DFT results

- K2In3Ga3 (space group R3m): PET-MAD-S 1.6 (machine-learned potential) volume 27.5 Å^3/atom
- WGeO4 (space group P4/mmm): r²SCAN density of states N(E) averaged over approximately E<sub>F</sub> ± 0.2 eV 0.550 states/eV per atom
- D019 Mg<sub>3</sub>Sn: PET-OMat-S (machine-learned potential) Hill-averaged shear modulus G<sub>H</sub> 14.18 GPa, E<sub>Hill</sub> 38.20 GPa, Poisson's ratio (Voigt–Reuss–Hill average) 0.347, longitudinal wave speed c<sub>L</sub> in a polycrystal 4.152 km s⁻¹, isotropic aggregate V<sub>S</sub> 2.010 km s⁻¹, Debye temperature from elastic constants 237.7 K
- NiPdMn<sub>2</sub>Co<sub>4</sub>O<sub>8</sub> (space group C2/m): GGA-PBE calculated bandgap energy 0.00 eV